{"formula": "Mn₂CrSbO₆", "sg": "P2₁/c, No. 14", "xc": "Boltzmann equation in r2SCAN+U", "κ_C/(κ_P + κ_C) at T = 300 K (r2SCAN+U phonon BTE) [%]": 13.20, "average phonon linewidth-to-frequency ratio at 300 K from the Boltzmann transport equation with r2SCAN+U [%]": 2.82}
{"formula": "MgHgGe₂P₄", "sg": "I4̄, No. 82", "xc": "evGW0", "calculated energy gap [eV]": 1.9}
{"formula": "Al₂MoO₆", "sg": "P4₂/mnm, No. 136", "case": "gap: G0W0", "xc": "G₀W₀@r2SCAN", "calculated lowest direct QP bandgap (G0W0, before subtracting the exciton binding energy) [eV]": 2.49}
{"formula": "Hf₅Ge₃", "sg": "P6₃/mcm, No. 193", "xc": "Ziman's formula (on r2SCAN's electron-phonon coupling, with PBEsol's spin-orbit correction)", "phonon-limited TCR at 300 K (r2SCAN, including any SOC correction) [% per K]": 0.354}
{"formula": "PrHoTe2", "sg": "R3m", "xc": "r2SCAN+rVV10", "average volume per atom [Å³ per atom]": 31}
{"formula": "Ga4GeSb2Se", "sg": "I-42m", "xc": "r²SCAN", "max. principal κ_L (300 K, BTE, r2SCAN) [W/(m·K)]": 9.04}
{"formula": "B2 SmRh", "case": "(221) slab", "xc": "r²SCAN", "work function [eV]": 3.0}
{"formula": "Ti₃Ni₄Al₂", "sg": "P3̄m1, No. 164", "xc": "r2SCAN, from the Fermi surface", "average Drude plasma frequency [eV]": 2.29}
{"formula": "K3NaCr2O8", "sg": "C2/c", "xc": "HSE06", "HSE06 birefringence at 193 nm": 0.165, "n(193 nm, HSE06)": 2.19}
{"formula": "Lu₁₁Sn₁₀", "sg": "I4/mmm, No. 139", "xc": "r²SCAN", "modulus of rigidity (G) [GPa]": 39, "E-modulus [GPa]": 100}
{"formula": "MgZrN2", "sg": "R-3m", "xc": "HSE06", "enthalpy of formation [eV/atom]": -1.5}
{"formula": "Na2Mg2Si5O13", "sg": "C2/m", "xc": "DD-r2SCANH", "calculated energy gap [eV]": 8.9}